Computed values

Si vacancy near the interface of nitrided SiO2 on 4H-SiC(11-20), distance 2.2 Å from interface 1 into 4H-SiC by HISS (remark: one site in one model; a nearby site is lower; a lower state of another sort isn't counted; the same calculation in HSE06 missed its lab check) → -2/-3 trap level above the valence band edge of 4H-SiC 3.35 eV